Simulation summary

HSE predicts that Zr₅Se₈Te₂ (P3m1) (-2% (0001) biaxial strain) has a calculated band gap of 0.0 eV.